Simulation summary

compound, case, functional, remark, result
bridged organosilica glass (SiCOH) with 25% CH2 and 75% O bridges (simulated as Si32C16O48H32), "one CO molecule, at one cell's bottleneck, in a ring of 12 Si, 3 C and 9 O atoms, centred 1.73 Å from the nearest atom of the undisturbed glass, closest contact C to H 2.29 Å", r²SCAN on r²SCAN+rVV10 geometries, not checked against measurements; the glass is a bond-switching model, "barrier to permeation (highest point of the easiest path through the glass, relative to the free gas) 0.36 eV; barrier to diffusion (highest point of the easiest path through the glass, relative to the lowest site) 0.46 eV"
AlN glass, "one Kr atom, diffusion bottleneck in one simulation cell, ring of 6 Al + 6 N, center 1.61 Å from the nearest unperturbed host atom, closest contact d(Kr–Al) = 2.47 Å", PBE0-D3(BJ) on r²SCAN+rVV10 geometries, not checked against measurements; a learned potential made the glass; bonds of the glass change; a lower path may be missing, "barrier to permeation (highest point of the easiest path through the glass, relative to the free gas) 8.67 eV; barrier to diffusion (highest point of the easiest path through the glass, relative to the lowest site) 5.84 eV"
amorphous SiO2 (densified), "one Kr atom, at the migration bottleneck of one glass model, inside a ring with 8 Si and 8 O members, centred 1.69 Å from the nearest atom before gas insertion, tightest contact 2.60 Å from guest Kr to host O", rev-vdW-DF2 on r²SCAN+rVV10 geometries, not checked against measurements; the glass is a bond-switching model, "barrier to permeation (highest point of the easiest path through the glass, relative to the free gas) 2.97 eV; barrier to diffusion (highest point of the easiest path through the glass, relative to the lowest site) 2.90 eV"
"hydrogenated amorphous silicon carbonitride (a-SiCN:H, 39 at.% H, Si36N22C28H54 cell)", one triplet O2 molecule, r²SCAN on r²SCAN+rVV10 geometries, not checked against measurements; the glass is a bond-switching model; the search can miss sites where the gas takes an electron or reacts, "barrier to permeation (highest point of the easiest path through the glass, relative to the free gas, median over 5 cells) 0.44 eV; barrier to diffusion (highest point of the easiest path through the glass, relative to the lowest site, median over 5 cells) 0.44 eV"
"borophosphosilicate glass (Si28B6P4O75, B:P:Si = 3:2:14)", "one Kr atom, at the migration bottleneck of one glass model, inside a ring with 5 Si, 2 B and 7 O members, centred 2.01 Å from the nearest atom before gas insertion, tightest contact 2.63 Å from guest Kr to host O", r²SCAN+rVV10, not checked against measurements; the glass is a bond-switching model; bonds of the glass change; counted from a lower form of the glass, "barrier to permeation (highest point of the easiest path through the glass, relative to the free gas) 2.20 eV; barrier to diffusion (highest point of the easiest path through the glass, relative to the lowest site) 2.42 eV; zero-point correction to the barrier to permeation 0.02 eV"
Si2N2O glass, "one N2 molecule, bottleneck of one simulation cell, ring of 6 Si + 5 N + 1 O, centred 1.88 Å from the closest atom of the pristine glass, closest contact N···O 2.18 Å", PBE0-D3(BJ) on r²SCAN+rVV10 geometries, "not checked against measurements; a learned potential made the glass; for the intact gas, which may also react with the glass", "barrier to permeation (highest point of the easiest path through the glass, relative to the free gas) 3.13 eV; barrier to diffusion (highest point of the easiest path through the glass, relative to the lowest site) 3.46 eV"
phosphosilicate glass with one P to eight Si (modelled as Si32P4O74), "one triplet O2 molecule, at one cell's bottleneck, in a ring of 9 Si, 1 P and 10 O atoms, centred 2.18 Å from the nearest atom of the undisturbed glass, closest contact O to O 2.55 Å", r²SCAN on r²SCAN+rVV10 geometries, not checked against measurements; the glass is a bond-switching model; the search can miss sites where the gas takes an electron or reacts, "barrier to permeation (highest point of the easiest path through the glass, relative to the free gas) 0.79 eV; barrier to diffusion (highest point of the easiest path through the glass, relative to the lowest site) 0.86 eV"
HfO2 glass, "one Ar atom, at the migration bottleneck of one glass model, inside a ring with 4 Hf and 4 O members, centred 2.03 Å from the nearest atom before gas insertion, tightest contact 2.41 Å from guest Ar to host O", r²SCAN on r²SCAN+rVV10 geometries, not checked against measurements; a learned potential made the glass; bonds of the glass change; a lower path may be missing, "barrier to permeation (highest point of the easiest path through the glass, relative to the free gas) 4.52 eV; barrier to diffusion (highest point of the easiest path through the glass, relative to the lowest site) 2.75 eV"
organosilicate glass (SiCOH) with two methyl groups to three Si (modelled as Si27C18O45H54), one Ar atom, r²SCAN on r²SCAN+rVV10 geometries, "not checked against measurements; the glass is a bond-switching model; in some cells what the saddle joins is unconfirmed, or the top is approximate, as no saddle converged", "barrier to permeation (highest point of the easiest path through the glass, relative to the free gas, median over 5 cells) 0.34 eV; barrier to diffusion (highest point of the easiest path through the glass, relative to the lowest site, median over 5 cells) 0.36 eV"
"amorphous SiO2 (OH/Si = 1/6, modeled as Si36O75H6)", "one H2O molecule, at the migration bottleneck of one glass model, inside a ring with 12 Si and 12 O members, centred 2.13 Å from the nearest atom before gas insertion, tightest contact 1.93 Å from guest H to host O", r²SCAN+rVV10, not checked against measurements; the glass is a bond-switching model; a lower path may be missing, "barrier to permeation (highest point of the easiest path through the glass, relative to the free gas) 0.10 eV; barrier to diffusion (highest point of the easiest path through the glass, relative to the lowest site) 0.85 eV; zero-point correction to the barrier to permeation 0.11 eV"
Si44N62H26 supercell representing amorphous SiN:H with 20 at% H, "one N2 molecule, single-cell bottleneck, ring: 8 Si + 8 N, centre to nearest atom of unperturbed glass: 1.37 Å, shortest contact: N–H 2.02 Å", r²SCAN+rVV10, "not checked against measurements; the glass is a bond-switching model; for the intact gas, which may also react with the glass", "barrier to permeation (highest point of the easiest path through the glass, relative to the free gas) 2.10 eV; barrier to diffusion (highest point of the easiest path through the glass, relative to the lowest site) 2.00 eV; zero-point correction to the barrier to permeation 0.07 eV"
amorphous HfSiO4, "one H2O molecule, at one cell's bottleneck, in a ring of 2 Hf, 5 Si and 7 O atoms, centred 1.82 Å from the nearest atom of the undisturbed glass, closest contact H to O 1.77 Å", PBE0-D3(BJ) on r²SCAN+rVV10 geometries, "not checked against measurements; a learned potential made the glass; for the intact gas, which may also react with the glass", "barrier to permeation (highest point of the easiest path through the glass, relative to the free gas) 0.27 eV; barrier to diffusion (highest point of the easiest path through the glass, relative to the lowest site) 1.54 eV"
Si40O40N18C10H14 model of amorphous SiOCN with 11 at.% hydrogen, "one NH3 molecule, at the migration bottleneck of one glass model, inside a ring with 7 Si, 2 N and 5 O members, centred 1.31 Å from the nearest atom before gas insertion, tightest contact 1.53 Å from guest H to host O", r²SCAN on r²SCAN+rVV10 geometries, not checked against measurements; the glass is a bond-switching model, "barrier to permeation (highest point of the easiest path through the glass, relative to the free gas) 1.27 eV; barrier to diffusion (highest point of the easiest path through the glass, relative to the lowest site) 1.84 eV"
Si28B24N54C8H10 model of amorphous SiBCN with 8 at.% hydrogen, "one H2 molecule, at the migration bottleneck of one glass model, inside a ring with 4 Si, 3 B and 7 N members, centred 1.89 Å from the nearest atom before gas insertion, tightest contact 1.93 Å from guest H to host N", r²SCAN+rVV10, "not checked against measurements; the glass is a bond-switching model; for the intact gas, which may also react with the glass", "barrier to permeation (highest point of the easiest path through the glass, relative to the free gas) 1.22 eV; barrier to diffusion (highest point of the easiest path through the glass, relative to the lowest site) 1.40 eV; zero-point correction to the barrier to permeation 0.17 eV"
hydrogenated amorphous silicon carbide (SiC:H) with 42% H (modelled as Si40C44H60), "one H2O molecule, at one cell's bottleneck, in a ring of 9 Si and 9 C atoms, centred 1.53 Å from the nearest atom of the undisturbed glass, closest contact H to H 1.79 Å", r²SCAN+rVV10, not checked against measurements; the glass is a bond-switching model, "barrier to permeation (highest point of the easiest path through the glass, relative to the free gas) 0.95 eV; barrier to diffusion (highest point of the easiest path through the glass, relative to the lowest site) 1.43 eV; zero-point correction to the barrier to permeation 0.11 eV"
GeS2 glass, "one Ar atom, in the limiting constriction of one cell, whose centre lies 2.34 Å from the nearest atom of the undistorted network, shortest contact 3.11 Å for Ar···S", PBE0-D3(BJ) on r²SCAN+rVV10 geometries, not checked against measurements; a learned potential made the glass; what the saddle joins is unconfirmed; the barrier is only a lower bound for its path, "barrier to permeation (highest point of the easiest path through the glass, relative to the free gas) 0.66 eV; barrier to diffusion (highest point of the easiest path through the glass, relative to the lowest site) 0.84 eV"
Si4O5N2 glass, "one H2 molecule, at the migration bottleneck of one glass model, inside a ring with 6 Si, 1 N and 5 O members, centred 2.11 Å from the nearest atom before gas insertion, tightest contact 2.17 Å from guest H to host O", rev-vdW-DF2 on r²SCAN+rVV10 geometries, not checked against measurements; a learned potential made the glass, "barrier to permeation (highest point of the easiest path through the glass, relative to the free gas) 0.61 eV; barrier to diffusion (highest point of the easiest path through the glass, relative to the lowest site) 0.76 eV"
Ta2O5 glass, "one He atom, at the migration bottleneck of one glass model, inside a ring with 5 Ta and 5 O members, centred 1.8 Å from the nearest atom before gas insertion, tightest contact 2.06 Å from guest He to host O", r²SCAN+rVV10, not checked against measurements; a learned potential made the glass; the barrier is only a lower bound for its path, "barrier to permeation (highest point of the easiest path through the glass, relative to the free gas) 1.10 eV; barrier to diffusion (highest point of the easiest path through the glass, relative to the lowest site) 1.06 eV; zero-point correction to the barrier to permeation 0.07 eV"
amorphous ZrO2, one Kr atom, r²SCAN on r²SCAN+rVV10 geometries, "not checked against measurements; a learned potential made the glass; may be too low, as a cell with no path isn't counted; in some cells a lower path may be missing, or one of the path's saddles is unconfirmed, so the barrier may be too low", "barrier to permeation (highest point of the easiest path through the glass, relative to the free gas, median over 4 cells) 6.59 eV; barrier to diffusion (highest point of the easiest path through the glass, relative to the lowest site, median over 4 cells) 4.15 eV"
"hydrogenated amorphous carbon (a-C:H, 36 at.% H, C96H54 cell)", "one CO2 molecule, at the bottleneck of one cell, 24-membered C ring, centered 2.03 Å from the nearest atom of the unperturbed glass, shortest contact O–H 1.91 Å", r²SCAN+rVV10, "not checked against measurements; the glass is a bond-switching model; for the intact gas, which may also react with the glass", "barrier to permeation (highest point of the easiest path through the glass, relative to the free gas) 0.85 eV; barrier to diffusion (highest point of the easiest path through the glass, relative to the lowest site) 1.36 eV; zero-point correction to the barrier to permeation 0.04 eV"
"amorphous SiOC (9 at.% C, no H, modeled as Si42C10O64)", "one Cl2 molecule, at the migration bottleneck of one glass model, inside a ring with 10 Si, 1 C and 9 O members, centred 2.39 Å from the nearest atom before gas insertion, tightest contact 2.62 Å from guest Cl to host O", rev-vdW-DF2 on r²SCAN+rVV10 geometries, "not checked against measurements; the glass is a bond-switching model; for the intact gas, which may also react with the glass", "barrier to permeation (highest point of the easiest path through the glass, relative to the free gas) 1.07 eV; barrier to diffusion (highest point of the easiest path through the glass, relative to the lowest site) 1.71 eV"
organosilicate glass (SiCOH) with one methyl group to each Si (modelled as Si22C22O33H66), "one CH4 molecule, at one cell's bottleneck, centred 1.76 Å from the nearest atom of the undisturbed glass, closest contact H to H 2.08 Å", r²SCAN on r²SCAN+rVV10 geometries, "not checked against measurements; the glass is a bond-switching model; the gas only turns or shifts at the saddle; a lower path may be missing; the top is approximate, as no saddle converged", "barrier to permeation (highest point of the easiest path through the glass, relative to the free gas) 0.80 eV; barrier to diffusion (highest point of the easiest path through the glass, relative to the lowest site) 0.80 eV"
hydrogenated amorphous silicon carbonitride (SiCN:H) with 21% H (modelled as Si46N32C26H28), "one Kr atom, at one cell's bottleneck, in a ring of 8 Si, 4 C and 4 N atoms, centred 1.57 Å from the nearest atom of the undisturbed glass, closest contact Kr to H 2.20 Å", rev-vdW-DF2 on r²SCAN+rVV10 geometries, not checked against measurements; the glass is a bond-switching model, "barrier to permeation (highest point of the easiest path through the glass, relative to the free gas) 2.75 eV; barrier to diffusion (highest point of the easiest path through the glass, relative to the lowest site) 3.07 eV"
TiO2 glass, "one H2O molecule, at the migration bottleneck of one glass model, inside a ring with 5 Ti and 5 O members, centred 1.4 Å from the nearest atom before gas insertion, tightest contact 1.41 Å from guest H to host O", PBE0-D3(BJ) on r²SCAN+rVV10 geometries, "not checked against measurements; a learned potential made the glass; bonds of the glass change; for the intact gas, which may also react with the glass", "barrier to permeation (highest point of the easiest path through the glass, relative to the free gas) 1.04 eV; barrier to diffusion (highest point of the easiest path through the glass, relative to the lowest site) 1.73 eV"